With PBE0-D3(BJ)/SMD//B3LYP-D4, we obtain for the breaking of the Sn-O bond in a cluster model of SnO2, Sn(OH)3-OSn(OH)3, on reaction with H3PO4 in the aqueous phase (3 further explicit waters, etchant at 1 mol/L, a path on which the metal first binds the new group) (remark: this method missed its lab check; the metal has fewer neighbors than in many solids, so may react far more easily than its film; the metal may hold too few waters; ωB97M-V's barriers on metals are below measured ones; forms with a further bridge, which can be much lower, were left out) an effective activation Gibbs energy at 25 °C (maximum rise above the lowest preceding minimum, reactants included) of 41.3 kJ mol⁻¹ and a lg(k/s⁻¹) per bond from Eyring theory at 25 °C and c(etchant) = 1 mol/L of 5.6.
Calculations on the breaking of the In-N bond in a cluster model of InN, In(OH)F(H2O)-NHIn(OH)2(H2O), on reaction with H3PO4 in the aqueous phase (3 further explicit waters, etchant at 1 mol/L, an alternative to the lowest path found, a path on which the metal first binds the new group) with PBE0-D3(BJ)/SMD//B3LYP-D4 (remark: this method missed its lab check; the metal has fewer neighbors than in many solids, so may react far more easily than its film; the metal may hold too few waters; ωB97M-V's barriers on metals are below measured ones; forms with a further bridge, which can be much lower, were left out) yield an effective activation Gibbs energy at 25 °C (maximum rise above the lowest preceding minimum, reactants included) of 71.7 kJ mol⁻¹.
With LC-ωPBE-D3(BJ)/SMD//B3LYP-D4, we obtain for the aqueous oxidation of the In-As bond of In(OH)2(H2O)-AsH2 (a cluster model of InAs) by H2O2 with H3O⁺ (3 further explicit waters, etchant at 1 mol/L, its parts already together, an alternative to the lowest path found, multistep oxidation) (remark: this method missed its lab check; the vibrations don't confirm a saddle; the metal has fewer neighbors than in many solids, so may react far more easily than its film; the metal may hold too few waters; ωB97M-V's barriers on metals are below measured ones) an effective activation Gibbs energy at 25 °C (maximum rise above the lowest preceding minimum, reactants included) of 124.2 kJ mol⁻¹.
Calculations on water attack on Si(OH)3-OH with Si–O bond rupture under aqueous conditions (no further explicit waters, etchant at 1 mol/L, an alternative to the lowest path found, associative path) with ωB97M-V/C-PCM//B3LYP-D4 (remark: this method missed its lab check) yield an effective activation Gibbs energy at 25 °C (maximum rise above the lowest preceding minimum, reactants included) of 139.4 kJ mol⁻¹.
Calculations on the aqueous cleavage of the Si-N bond of SiF3-NHSi(NH2)3 (a cluster model of silicon nitride) by HF2⁻ (3 further explicit waters, etchant at 1 mol/L, associative path) with ωB97M-V/SMD//B3LYP-D4 (remark: this method missed its lab check; another path, with a much lower barrier, may be taken instead; ωB97M-V's Si-N barriers are far below those from measured etch rates) yield an effective activation Gibbs energy at 25 °C (maximum rise above the lowest preceding minimum, reactants included) of 42.9 kJ mol⁻¹ and a lg(k/s⁻¹) per bond from Eyring theory at 25 °C and c(etchant) = 1 mol/L of 5.3.
Calculations on the aqueous cleavage of the Si-H bond of Si-H at a corner of a ten-atom cage cut from silicon and capped with H, as on a (111) face (a cluster model of silicon) by NH2O⁻ (3 further explicit waters, etchant at 1 mol/L, associative path) with ωB97M-V/C-PCM//B3LYP-D4 (remark: this method missed its lab check) yield an effective activation Gibbs energy at 25 °C (maximum rise above the lowest preceding minimum, reactants included) of 96.8 kJ mol⁻¹ and a lg(k/s⁻¹) per bond from Eyring theory at 25 °C and c(etchant) = 1 mol/L of -4.2.
With r²SCAN-D4/SMD//B3LYP-D4, we obtain for hydrolysis of the Ge–Si bond in the SiGe cluster model Ge(SiH3)(OH)2-SiH3 by H2O in aqueous solution (2 further explicit waters, in pure water, a second alternative to the lowest path found, direct path with no adduct) (remark: this method missed its lab check; ωB97M-V's barriers for Ge and SiGe are far above those from measured etch rates) an effective activation Gibbs energy at 25 °C (maximum rise above the lowest preceding minimum, reactants included) of 153.2 kJ mol⁻¹.
With LC-ωPBE-D3(BJ)/SMD//B3LYP-D4, we obtain for Si–Si oxidation by HO2⁻(aq) in silicon modeled as the SiH(SiH3)2-SiH3 cluster (2 further explicit waters, etchant at 1 mol/L, multistep oxidation) (remark: this method missed its lab check) an effective activation Gibbs energy at 25 °C (maximum rise above the lowest preceding minimum, reactants included) of 85.0 kJ mol⁻¹ and a lg(k/s⁻¹) per bond from Eyring theory at 25 °C and c(etchant) = 1 mol/L of -2.1.